* fluorinated (1̄11) facet of m-HfO₂ (θ_F = 18.3 nm⁻²), F atom (bonded to Si, and to Hf of the surface) of intact adsorbed SiF4, adsorbate coverage of 0.76 per nm²: PBEsol ΔSCF on r²SCAN+rVV10 geometries (remark: not checked against measurements; the surface is metastable, as it has a lower form) core-level F 1s binding-energy shift (relative to F bonded to Si in gaseous SiF4) -0.35 eV
* amorphous In-Ga-O with In:Ga = 2:1, H atom (neighbours Ga at 1.57 Å (which has 3 O); nearest O at 2.52 and 2.53 Å) at interstitial H (charge -1; as H on metal; nearest metals Ga at 1.6 Å, In at 2.5 Å, In at 2.8 Å, In at 3.0 Å and Ga at 3.2 Å): r²SCAN (remark: such values missed their lab check, which had only other elements; a learned potential made the glass; usually not the lowest form at this charge) quadrupole coupling C_Q of ²H 0.070 MHz, field-gradient asymmetry η 0.12
* Al2SbAs (P-4m2), interstitial P, an ordered alloy: DD-RSH-CAM distance from the P atom to its nearest neighbour, Al (charge +1) 2.26 Å, distance from the P atom to its nearest neighbour, As (charge 0) 2.22 Å, distance from the P atom to its nearest neighbour, Al (charge -1) 2.30 Å
* subsurface interstitial S under the Si-terminated C49-TiSi2(021) surface, axes a < c < b, 1.2 S atoms/nm², most stable site up to 2.37 Å deep: rev-vdW-DF2 (remark: this method missed its lab check on pure metals; the real surface would probably be partly covered by its own adatoms; a host atom moved far off its site; metastable, as a structure with a displaced host atom lies over 1 eV lower) absorption energy (S taken from gaseous H2S minus H2, negative if exothermic) 2.50 eV, energy relative to S on the surface 4.50 eV
* m-HfO₂ (001) slab in vacuum (P21/c, 6 cation layers), p(2×1), clean surfaces, 1 substitutional Ba at Hf sites with 1 O vacancy per 53 Å² cell, dopants in the middle of the film: r²SCAN+rVV10 (remark: not checked against measurements) solution energy (taking up rock-salt BaO and giving off monoclinic HfO2) 2.299 eV per Ba, magnitude of the change on doping in the vacuum-level step 0.11 eV
* single Si atom on free-standing single-layer 1H-WS₂ with a monovacancy in the upper S plane: RPBE-D3(0) on r²SCAN+rVV10 geometries (remark: r2SCAN+rVV10 missed the one such barrier measured; bonds of the sheet break open; partly strain, at r2SCAN+rVV10's lattice constant) energy relative to the free atom (at the transition state for passing through) 0.86 eV, energy relative to an adatom on the pristine sheet (at the transition state for passing through) 2.27 eV
* a-Ta₂O₅ with OH coverage of 4.7 nm⁻², C atom (in C8H20N2OTa; bonded to 3 H and C; C-C 1.53 Å; one of 4 alike) of the adsorbed product of the step O-Ta(NtBu)(NEt2)2* + H2O → O-Ta(NtBu)(NEt2)(OH)* + HNEt2 (earlier: Ta(NtBu)(NEt2)3 binds at O-H and loses NEt2 as HNEt2), adsorbate coverage of 0.79 per nm²: r²SCAN+rVV10 (remark: one small patch, and a learned potential made the glass; the surface is metastable, as it has a lower form; the product may have lower forms) bond length C-H 1.09 Å, height above the adsorbate-free surface's top heavy atom -0.9 Å
* reaction MoH2(EtCp)2* → MoH2(cyclo[C(CHCH3)CHCHCHCH])(EtCp)* + H* on Mo(110): RPBE//rev-vdW-DF2 (remark: an adsorbate's ring lies on the surface, and has nearly left its metal; it probably has a faster way to split) activation barrier from the adsorbed reactant 0.48 eV
* (2×1)-reconstructed Si(100) surface with one Si–NH₂ and one Si–H per dimer, all Si–NH₂ on the same side of the row, O atom (in O2Ru; bonded to Ru, and to Si of the surface) of reacted RuO4 (split into ORu (on Si) and 3 × O (on Si)), adsorbate coverage of 0.85 per nm²: PBEsol ΔSCF on r²SCAN+rVV10 geometries (remark: its lab check passed, but had no case like this; other products may be lower) core-level O 1s binding energy (from the vacuum level of the adsorbate-free surface, calibrated to one measured line) 533.81 eV
* single S atom on free-standing monolayer 1H-WSe₂ with two Se vacancies, one per face, as close together as possible, atom at the site where it lands: HSE06-D3(BJ) on r²SCAN+rVV10 geometries computed gap between the filled and empty levels at Γ (in a periodic sheet of 79 atoms) 1.75 eV
* gas-phase dissociation Mo(CO)5(py)⁺ → Mo(CO)4(py)⁺ + CO, py: pyridine: ωB97M-V//ωB97X-D3(BJ) (remark: not checked against measurements; far from the other functionals) dissociation energy at 0 K 1.36 eV
* rutile TiO₂ (#136), N in an interstitial position: r²SCAN with HSE06 band edges (remark: a lower state may be missing; a charge may not be stable; a further charge may be stable) highest stable charge 5 e
* AlN, Be–Ge defect pair (Be_Al–Ge_Al), charge +1, spin 1/2, about C1 symmetry, nucleus: Al with 4 N at 1.86 to 1.90 Å, 1.89 Å from the atom with the most spin: HSE (remark: the isotropic part lacks core polarization) principal ²⁷Al hyperfine value (smallest in size) -25.3 MHz, principal ²⁷Al hyperfine value (middle in size) -28.1 MHz, principal ²⁷Al hyperfine value (largest in size) -28.9 MHz
* 4H-SiC (P63mc), C on Si's site next to Mg on Si's site, 4H polytype, charge -2, C1 symmetry, atom: the defect's C, with 4 C as neighbours: r²SCAN on-site force constant (stiffest axis, with all other atoms held) 24.9 eV/Å², on-site force constant (middle axis, with all other atoms held) 20.1 eV/Å², on-site force constant (softest axis, with all other atoms held) 19.7 eV/Å²
* adsorbed MoP on β-phase Mo₂N(001) with a mixed Mo–N termination: optB88-vdW//rev-vdW-DF2 (remark: the same calculation in rev-vdW-DF2 missed its lab check) formation energy (against Mo(s), PH3(g) and H2(g)) -0.51 eV
* N vacancy decorated with 2 H atoms in the interfacial region of Si₃N₄ on the polar faces of GaN, a-Si₃N₄/GaN(0001) Ga-face, interface 1, 5.1 Å into the a-Si₃N₄: HISS (remark: one site in one model; includes a wider rearrangement of the stack; the passivant doesn't stay bonded at the defect; not checked against measurements) passivation reaction energy (negative if exothermic) exchanging atoms with H2 molecules (Fermi level at mid-gap of GaN) -1.15 eV